Simulation summary

compound & symmetry & system & method & calculated bandgap energy [eV] \\
\hline
tetragonal TlCu$_{2}$Se$_{2}$(100) slab & I4/mmm, No. 139 & 5.7 Å thick & PBEsol & 0.00 \\